At the r2SCAN meta-GGA level, a free-standing 0.66 nm thick (112) film of NbP in I41md (6 atomic layers, unlike faces with the top one Nb-terminated, with 3.4 O atoms/nm² adsorbed in an ordered layer on the top face) shows a z(O) − z(highest film atom) of 1.25 Å and a shortest O(ads)–Nb interatomic distance of 1.95 Å.